Simulation summary

manganese tetraboride (space group Pnnm) by r2SCAN → formation energy -0.23 eV atom⁻¹
ZnCo4Ti3 (space group R-3m) by r2SCAN → formation energy -0.36 eV atom⁻¹
ZnGeTeO6 (space group P312) by r²SCAN+rVV10 → formation energy -1.52 eV atom⁻¹
AlCdSbS (space group Cc) by r²SCAN+rVV10 → formation energy -0.53 eV atom⁻¹
Ti2AlN (space group P63/mmc) by r2SCAN → formation energy -1.29 eV atom⁻¹
Cr4MgLiSe8 (space group F-43m) by r2SCAN → formation energy -0.97 eV atom⁻¹
cadmium metagermanate (space group C2/c) by r²SCAN+rVV10 → formation energy -1.69 eV atom⁻¹
Al3Pd2Y (space group P6/mmm) by r2SCAN → formation energy -0.90 eV atom⁻¹
BiGa2P (space group I-42d) by r²SCANh → formation energy -0.24 eV atom⁻¹
sulvanite-type copper tantalum selenide by r²SCAN+rVV10 → formation energy -0.57 eV atom⁻¹
delafossite copper(I) aluminate (space group R-3m) by r²SCAN+U → formation energy -2.38 eV atom⁻¹
CuCo2P2O8 (space group P-1) by r²SCAN+U → formation energy -1.96 eV atom⁻¹
Th4Ge3S (space group I4/mmm) by r²SCAN+rVV10 → formation energy -1.24 eV atom⁻¹
Sn2Cu5Te7 (space group C2) by r2SCAN → formation energy -0.18 eV atom⁻¹
ScKGe2O6 (space group C2/c) by r2SCAN → formation energy -2.43 eV atom⁻¹
SrSb2 (space group P21/m) by r²SCAN+rVV10 → formation energy -0.82 eV atom⁻¹
B (space group Pnnm) by HSE06 → formation energy 0.03 eV atom⁻¹ [measured: B (amorphous): formation enthalpy 3.8 kJ/mol (298 K)]
ZrPdSb (space group Pnma) by r2SCAN → formation energy -0.80 eV atom⁻¹
titanium tin carbide MAX phase by r2SCAN → formation energy -0.80 eV atom⁻¹
AgSc2Si2 (space group P4/mbm) by r²SCAN+rVV10 → formation energy -0.68 eV atom⁻¹
CuFe2Nb3O12 (space group P-1) by r²SCAN+U → formation energy -2.24 eV atom⁻¹
Au12HgSn6 (space group R-3) by r²SCAN+rVV10 → formation energy -0.06 eV atom⁻¹
lead metastannate (space group R-3) by HSE06+D3 → formation energy -1.49 eV atom⁻¹
GaPrTe2 (space group P21/m) by r2SCAN → formation energy -1.16 eV atom⁻¹
Nb3ScC4 (space group Pm-3m) by r2SCAN → formation energy -0.71 eV atom⁻¹
Ni2Sc3 (space group R-3) by r2SCAN → formation energy -0.35 eV atom⁻¹
CrBaF5 (space group P212121) by r2SCAN → formation energy -3.65 eV atom⁻¹
AlW2Si3 (space group C2) by r2SCAN → formation energy -0.27 eV atom⁻¹
CuAsSe (space group Pmn21) by r2SCAN → formation energy -0.06 eV atom⁻¹
2H-NbLiS2 by HSE06 → formation energy -1.49 eV atom⁻¹
Ag2Au9In (space group C2/m) by r2SCAN → formation energy -0.09 eV atom⁻¹
AlScCO (space group R-3m) by HSE06 → formation energy -1.84 eV atom⁻¹